crystal & symmetry & system & theory & result \\
\hline
Ca-Mg-Y compound Ca$_{5}$Mg$_{4}$Y & P4/mmm, #123 & - & DFT (r2SCAN) & lattice constant a 3.910 Å; lattice constant c 21.40 Å \\
A15 Nb$_{3}$Au & - & $\mathrm{Sc_{Au}}$, 1 out of 8 & DFT (r2SCAN) & lattice constant a 5.232 Å; mean distance from the doped site to its 12 nearest neighbours 2.934 Å; change in volume per atom 0.868 % \\
KSrNb$_{2}$O$_{6}$F & Immm, #71 & $\mathrm{Hf_{Nb}}$, 1 out of 8 & DFT (r2SCAN) & lattice constant a 3.869 Å; lattice constant b 7.700 Å; lattice constant c 22.58 Å; mean distance from the doped site to its 5 nearest neighbours 2.028 Å; change in volume per atom 1.188 % \\
Sn$_{4}$Ge$_{3}$Si$_{3}$ & Cm, #8 & - & DFT (PBEsol) & lattice constant a 7.262 Å; lattice constant b 4.199 Å; lattice constant c 17.48 Å \\